- Zn9Ir4Y11 (Cmmm, no. 65): r²SCAN electrons per atom (filled shells, Y 4d) 2.4, band centre from the Fermi level (filled shells, Y 4d) -2.06 eV, electrons per atom (filled shells, Ir 5d) 8.2, band centre from the Fermi level (filled shells, Ir 5d) -2.59 eV, electrons per atom (filled shells, Zn 3d) 9.9, band centre from the Fermi level (filled shells, Zn 3d) -7.17 eV
- EuCd(OH)2Cl2 (P3m1): r²SCAN electrons per atom (filled shells, Eu 5d) 0.9, band centre from the Fermi level (filled shells, Eu 5d) -5.87 eV, electrons per atom (filled shells, Eu 4f) 6.9, band centre from the Fermi level (filled shells, Eu 4f) -0.25 eV, electrons per atom (filled shells, Cd 4d) 10, band centre from the Fermi level (filled shells, Cd 4d) -9.99 eV
- Fe7Ge3 (C2/m, no. 12): r²SCAN electrons per atom (filled shells, Fe 3d) 6.8, band centre from the Fermi level (filled shells, Fe 3d) -3.00 eV, electrons per atom (filled shells, Ge 4s) 1.5, band centre from the Fermi level (filled shells, Ge 4s) -9.87 eV, electrons per atom (filled shells, Ge 4p) 3.3, band centre from the Fermi level (filled shells, Ge 4p) -4.62 eV
- Cu6Zn2Sn (C2/m): r²SCAN electrons per atom (filled shells, Cu 3d) 9.8, band centre from the Fermi level (filled shells, Cu 3d) -3.30 eV, electrons per atom (filled shells, Zn 3d) 10, band centre from the Fermi level (filled shells, Zn 3d) -7.86 eV, electrons per atom (filled shells, Sn 5s) 1.6, band centre from the Fermi level (filled shells, Sn 5s) -8.12 eV